Within HSE06, monoclinic CsSi₈H (P2₁/m) is found to have a birefringence at 193 nm from the HSE06 band structure of 0.129 and a 193 nm refractive index calculated with the HSE06 hybrid functional of 1.23.

Within HSE06, tetragonal Cs₃MnH₅ (I4/mcm) is found to have a birefringence at 193 nm from the HSE06 band structure of 0.109 and a 193 nm refractive index calculated with the HSE06 hybrid functional of 1.70.

Within HSE06, monoclinic CuAlGeSiAs₄ (Pc) is found to have a birefringence at 193 nm from the HSE06 band structure of 0.184 and a 193 nm refractive index calculated with the HSE06 hybrid functional of 1.87.

orthorhombic Ba₂AgF₈ (Immm) was studied in HSE06, where its birefringence at 193 nm from the HSE06 band structure equals 0.594.